Within r2SCAN, Ta3NbNi4Si4 in Pm is found to have an average distance between Nb and its 11 nearest neighbours of 2.744 angstrom and an average distance between Ta and its 11 nearest neighbours of 2.739 angstrom.